With PBE, we obtain for LaPd2In (P63/mmc) an electronic DOS in a window of about ±0.4 eV centered on the Fermi energy of 0.522 states/eV per atom.
Calculations on Al on the Sn site (Al_Sn) in SnPtSe₄ (P3̄m1) (1/4 substitution) with PBE+D3(BJ) yield an electronic DOS in a window of about ±0.4 eV centered on the Fermi energy of 0.194 states/eV per atom.
Calculations on Fe substituting for Al in Ta3AlC2 (P63/mmc) (25% Fe) with PBE yield an electronic DOS in a window of about ±0.4 eV centered on the Fermi energy of 0.315 states/eV per atom, a spin polarisation in the vicinity of the Fermi level of 1.13 %, a total spin magnetic moment of the cell of 1.662 μ_B and a largest atomic spin magnetic moment of 1.688 μ_B.
Calculations on Nb substituting for W (site 3 of 3) in TaW3S4Se4 (P3m1) (1 in 9) with GFN1-xTB (tight binding) yield an electronic DOS in a window of about ±0.4 eV centered on the Fermi energy of 0.409 states/eV per atom.